Calculated properties

Compound & Symmetry & Method & Result \\
\hline
BeCu₂GeS₄ & I-4 & r²SCAN & formation energy -0.62 eV atom⁻¹ \\
Be₅N₆Si₂ & C222 & HSE06 & magnetic moment per atom 0.00 Bohr magnetons per atom \\